Computed values

r2SCAN+rVV10 gives a surface Mo atom (bonded to 10 Mo, and to 2 C of the adsorbate; 0.1 Å above the adsorbate-free surface's top heavy atom; one of 2 alike) beside intact adsorbed (benzene)(1,3-cyclohexadiene)ruthenium on Mo(110) (clean surface) (coverage 0.89 per nm²) (remark: partly dissociated, with a bond stretched by over 18%) a Mo-Mo bond length (min) of 2.66 Å, a maximum bond distance r$_{max}$(Mo–Mo) of 3.18 Å, a shortest surface–adsorbate Mo–C distance of 2.25 Å and a longest Mo–C(ads) bond length of 2.45 Å.